* NaHClBr [Cm]: DFT (LDA) average electron effective mass 1.45 mₑ
* InGaP2O8 [C2]: DFT-r2SCAN average electron effective mass 0.60 mₑ
* Pb7Se5Te2 [R-3m]: DFT-r2SCAN average electron effective mass 0.20 mₑ
* Mg2HgZnTeSe3 [Pmm2]: r2SCAN+D3(BJ) average electron effective mass 0.15 mₑ
* CsHHfF6 [P1]: HSE12 average electron effective mass 0.60 mₑ
* Lu2BiPO6 [R3m]: AK13 (remark: doubtful) average electron effective mass 1.88 mₑ
* Be4CdS5 [I-4m2]: DFT (LDA) average electron effective mass 0.42 mₑ
* Ga3AlP2N2 [Amm2]: TASK average electron effective mass 0.17 mₑ
* AsSeCl [C2/m]: r2SCAN+D3(BJ) average electron effective mass 0.56 mₑ
* VFe4AlSi2 [R-3m]: HISS average electron effective mass 1.34 mₑ
* MgZrIrIn [F-43m]: DFT-r2SCAN average electron effective mass 1.06 mₑ
* Sc3In3GaN7 [R3m]: DFT-r2SCAN average electron effective mass 0.39 mₑ